Simulation summary

Q: What does r2SCAN+rVV10//rev-vdW-DF2 give for *HCOOH → *HCOO + *H over Mo(111) (remark: the same calculation in rev-vdW-DF2 missed its lab check)?
A: The E_a from the adsorbed reactant is 0.52 eV and the TS energy vs. gas-phase reactant is -1.45 eV.

Task: estimate the RPBE//rev-vdW-DF2 result for the reaction CH3C(C)CH* → CH2C(C)CH* + H* on Ru(10-15).
Answer: E_a from the adsorbed reactant 0.94 eV